Computed values

| crystal | symmetry | functional | E_form [eV per atom] |
|---|---|---|---|
| Sb2OSSe | C2/m | HSE06+D3(BJ) | -0.66 |
| RbScTe2 | P-3m1 | PET-OMAD-S (machine-learned potential) | -1.23 |